Simulation summary

## Au2HPS4 [P1]
DFT-PBEsol results
average electron effective mass: 0.81 m₀

## IrPSe [P213]
DFT (LDA) results
average electron effective mass: 0.52 m₀

## CdZn3O4 [R-3m]
WC results
average electron effective mass: 0.17 m₀

## InGa2AlSb4 [I-4]
r2SCAN+SOC results
average electron effective mass: 0.04 m₀

## Rb2SrMgBi2 [P-4m2]
DFT-r2SCAN results
average electron effective mass: 0.12 m₀

## Li2CaTiO4 [I-42m]
LDA+U results
average electron effective mass: 2.05 m₀

## Zn4SSeTe2 [R3m]
TASK results
average electron effective mass: 0.21 m₀

## K2MgI4 [I4/mmm]
DFT-r2SCAN results
average electron effective mass: 0.64 m₀

## Mg2GeSiP4 [I-4]
mTASK results
average electron effective mass: 0.60 m₀

## CdMg4S2Se3 [R3m]
r2SCAN+D3(BJ)-ATM results
average electron effective mass: 0.24 m₀

## CsNaTe [P-6m2]
DFT-PBEsol results
average electron effective mass: 0.23 m₀

## Sc7AlN8 [P4/mmm]
DFT-r2SCAN results
average electron effective mass: 0.24 m₀

## LiLuSiCO6 [R3]
DFT (LDA) results
average electron effective mass: 1.14 m₀

## LuSi2TaO8 [I-4m2]
DFT-HSE06 results
average electron effective mass: 1.86 m₀

## Cs3La3S3Te2Se [Cm]
DFT-HSE06 results
remark: doubtful
average electron effective mass: 0.53 m₀

## MgCdSi2Sb2P2 [C2]
PBEsol+D3(BJ) results
average electron effective mass: 0.26 m₀

## InAl3P2Sb2 [Cmm2]
mBJ results
average electron effective mass: 0.24 m₀

## BaSrAgBi [F-43m]
HLE16 results
remark: doubtful: the gap is so narrow that the bands may be inverted
average electron effective mass: 0.18 m₀

## Gd5ScTeO12 [P1]
DFT-r2SCAN results
average electron effective mass: 0.86 m₀

## In2ZrN2 [R-3m]
r2SCAN+D3(BJ) results
average electron effective mass: 1.17 m₀

## Ag3Al2GaSe6 [P31m]
DFT-r2SCAN results
average electron effective mass: 0.11 m₀

## K6Au2IBr3 [C2]
DFT-r2SCAN results
average electron effective mass: 0.92 m₀

## KInO2 [P63/mmc]
r2SCAN+D3(BJ)-ATM results
average electron effective mass: 0.33 m₀

## RbNaSe [P4/nmm]
TASK results
average electron effective mass: 0.33 m₀